Calculated properties

Calculations on a Ga atom (neighbours O at 1.75, 1.76 and 1.79 Å; nearest metal Ga at 3.04 Å; 2.08 Å from the defect) at an O vacancy (charge +2; the missing O was bonded to 2 Ga and 1 Zn; nearest metals Zn at 1.9 Å, Ga at 2.1 Å, Ga at 2.7 Å, In at 3.6 Å and Ga at 3.8 Å) in a-InGaZnO4 with r2SCAN ΔSCF (remark: not checked against measurements; a learned potential made the glass; includes a lasting rearrangement of the glass; without the cell's charged background, about 0.2 eV higher per unit of positive charge) yield a core-level Ga 2p binding-energy shift (relative to its element's mean in the defect-free film) of 0.87 eV.